Computed values

Q: What does the learned potential PET-MAD, at its own relaxed structure and not DFT's give for Be1 Nb2 O4 in R3m?
A: The V (MLIP-relaxed) is 10.47 Å^3/atom, the formation energy after relaxation with a machine-learned potential only is -2.627 eV atom⁻¹ and the energy above hull (E_hull) from relaxation with only a machine learning interatomic potential is 53 meV/atom.